Computed values

According to HSE06, F substituting for O at the (101) twin boundary in monoclinic HfO2 (charge +1, one solute atom per 0.82 nm²) (remark: not checked against measurements; no finite-size charge correction) has an E$_{seg}$,min (from a substitutional site in bulk HfO$_2$, negative if bound) of -0.19 eV.